[DFT-r2SCAN] CuS2Sb in #15: effective mass of holes in a direction inclined at 3° to [101] = 0.90 m_0, effective mass of holes in a direction inclined at 7° to [10−1] = 4.6 m_0, hole effective mass along [010] = 4.7 m_0
[DFT-r2SCAN] MgTi4Se8 in C2/m: stiffness coefficient c11 = 116 GPa, stiffness coefficient c12 = 27.8 GPa, stiffness coefficient c13 = 20.0 GPa, stiffness coefficient c22 = 114 GPa, stiffness coefficient c23 = 21.3 GPa, stiffness coefficient c33 = 61.1 GPa